First-principles data

crystal & symmetry & method & remark & result \\
\hline
BrInLa & R-3m & r2SCAN+rVV10 & - & electrons per atom (filled shells, In 5p) 2.2; band centre from the valence band top (filled shells, In 5p) -2.15 eV; electrons per atom (filled shells, Br 4p) 5.3; band centre from the valence band top (filled shells, Br 4p) -4.82 eV \\
IrCu2Zn & P4/mmm & DFT (r2SCAN) & metallic, and in good metals electrons carry most of the heat & bulk over shear modulus 2.78; longitudinal sound speed 4.81 km/s; transverse sound speed 2.37 km/s; mean sound speed 2.66 km/s; Debye temperature 341 K; minimum lattice thermal conductivity 0.98 W/(m K) \\
C12Fe8La21Sb7 & Fm-3m & DFT (r2SCAN) & - & energy of formation -0.58 eV per atom \\
Ra2ZnF6 & I4/mmm & r2SCAN shifted to the HSE06 gap & - & onset of direct absorption at 1 per μm 7.68 eV; computed onset above band gap 0.61 eV; onset of direct absorption at 10 per μm 8.32 eV; direct absorption at 589 nm 0.00 per μm; efficiency of an ideal solar cell 0.5 μm thick by direct absorption 0.0 % \\
Ge2InLaMg & P3m1 & DFT (r2SCAN) & - & energy above hull 0.0 meV/atom; cohesive energy 3.78 eV/atom; density 5.57 g/cm³ \\
AsSiTa & P4/nmm & DFT (r2SCAN) & - & mean interband ε2 from 800 to 2500 nm 17 \\
Sr2CoO2Cl2 & I4/mmm & r2SCAN+U & - & bulk over shear modulus 1.66; longitudinal sound speed 5.12 km/s; transverse sound speed 2.96 km/s; mean sound speed 3.29 km/s; Debye temperature 374 K; minimum lattice thermal conductivity 0.90 W/(m K) \\
Sn13Y5 & Immm & DFT (r2SCAN) & - & states at the Fermi level per eV per atom of its element (Y 4d) 0.45; states at the Fermi level per eV per atom of its element (Sn 5s) 0.045; states at the Fermi level per eV per atom of its element (Sn 5p) 0.28 \\